Compound  Space group  Case  Theory  Nearest-neighbor Ca-As distance (charge state +1) [Å]  Δr(Ca) from the lattice site, q = +1 [Å]  Nearest-neighbor Ca-As distance (charge state 0) [Å]  Δr(Ca) from the lattice site, q = 0 [Å]  Nearest-neighbor Ca-As distance (charge state -1) [Å]  Δr(Ca) from the lattice site, q = -1 [Å]
zinc-blende aluminium arsenide  F-43m  Ca$_{Al}$ center  DD-RSH-CAM  2.83  1.05  2.73  0.63  2.68  0.14